Simulation summary

(110)-oriented W surface carrying 50% of a monolayer of O in threefold hollows with 2×1 ordering, reaction N2H4 → NHNH2* + H* (dissociative adsorption), 1.13 nm² supercell / RPBE//r2SCAN+rVV10 (remark: not checked against measurements) / adsorption energy before reaction (negative if bound): -0.54 eV / reaction energy (from the separated reactants to the product): -0.34 eV / reaction energy (from the separated reactants to the product, at the best site found): -1.54 eV